| Crystal | Symmetry | System | Functional | Density of electronic states g(E) within roughly 0.4 eV on either side of the Fermi level [states/eV per atom] |
|---|---|---|---|---|
| TiSi2 | C2/c | Hf substituting for Ti, 1 in 10 | r²SCAN | 0.263 |